Calculations on AuAg12In3 [Pmmm] with LDA yield a mean density of states in a window of roughly ±0.4 eV centred on E_F of 0.299 states/eV per atom.
Calculations on ZrHfCN [Cm] (+0.8% uniaxial strain along [100]) with LDA yield a mean density of states in a window of roughly ±0.4 eV centred on E_F of 0.233 states/eV per atom, a strain-induced change in total energy of 0.941 meV per atom and a uniaxial stress σ (positive in tension) of 3.470 GPa.
With PBEsol, we obtain for NbTaCN [R-3m] (R-3m order with 25% unlike pairs) a mean density of states in a window of roughly ±0.4 eV centred on E_F of 0.310 states/eV per atom.
With PBE, we obtain for GaAl2Cr6MgAs3 [P-6m2] (-0.5% biaxial strain in the (0001) plane) a mean density of states in a window of roughly ±0.4 eV centred on E_F of 0.705 states/eV per atom, a strain-induced change in total energy of 0.848 meV per atom and a direction-averaged in-plane stress σ_ip (positive for tension) of -1.843 GPa.